Computed values

Compound, Space group, System, Method, Remark, Result
cubic W7Mo, #229, dilute limit of Sn doping, DFT (r2SCAN), it replaces W, enthalpy of dissolution per solute atom at saturation 1.55 eV; solute misfit volume 3.5 Å³ per solute atom; strongest impurity–vacancy binding energy (vacancy on a neighbouring site) 0.79 eV
orthorhombic MnFe6Ga6, #71, dilute limit of Sn doping, DFT (r2SCAN), it replaces Ga, enthalpy of dissolution per solute atom at saturation 0.47 eV; solute misfit volume 6.7 Å³ per solute atom
hexagonal Ti5Si3, -, dilute limit of Ca doping, DFT (r2SCAN), it replaces Ti, enthalpy of dissolution per solute atom at saturation 1.69 eV; solute misfit volume 11.3 Å³ per solute atom
orthorhombic CaAuIn2, #63, dilute limit of Sn doping, DFT (r2SCAN), it replaces In, enthalpy of dissolution per solute atom at saturation 0.14 eV; solute misfit volume 1.1 Å³ per solute atom
Co2FeAl, Fm-3m, dilute As solute, DFT (r2SCAN), it replaces Al, enthalpy of dissolution per solute atom at saturation -0.13 eV; solute misfit volume 1.9 Å³ per solute atom
CuAu-I-type MnPt, -, dilute limit of Sb doping, DFT (r2SCAN), it replaces Mn, enthalpy of dissolution per solute atom at saturation 1.66 eV; solute misfit volume 9.7 Å³ per solute atom
orthorhombic SrPtIn, #62, dilute limit of Ni doping, DFT (r2SCAN), it replaces Pt, enthalpy of dissolution per solute atom at saturation 0.43 eV; solute misfit volume -3.4 Å³ per solute atom
hexagonal Zr2Fe3Si, #194, dilute limit of Y doping, DFT (r2SCAN), it replaces Zr, enthalpy of dissolution per solute atom at saturation 0.71 eV; solute misfit volume 4.7 Å³ per solute atom; impurity magnetic moment -0.4 μ_B